First-principles data

| Compound | Symmetry | System | Method | Result |
|---|---|---|---|---|
| GaInSeS | P3m1 | - | r2SCAN+D3(BJ) | average volume per atom 25.4 Å3/atom |
| NiPtGe₄ | P2₁2₁2 | (2+2) SL | SG4 | theoretical band gap 0.00 eV |